crystal, space group, theory, result
tetragonal CaY₄Te₅, I4/m, r2SCAN+rVV10, "CIE 1976 lightness 44; a* 25; CIELAB b* (+ yellow, − blue) 1; chroma C* 25"
monoclinic La₃PSe₂, C2/c, r2SCAN+rVV10, Re(ε) at 633 nm 2.2; imaginary relative permittivity (2nk) at 633 nm 1.4